First-principles data

KB$_3$H$_8$ (potassium octahydrotriborate) (P2$_1$/m) by r²SCAN -> band gap pressure coefficient -160 meV/GPa, theoretical hydrostatic deformation potential of the gap (dE_g/dlnV) 1.73 eV, theoretical a$_V$ (lowest direct gap) 3.39 eV, bulk modulus 10.8 GPa